{"compound": "Zr3Pt2CuInSn2", "space_group": "Imm2", "system": "(011) surface", "method": "DFT-r2SCAN", "remark": "may be polar", "surface energy [J/m²]": 1.96}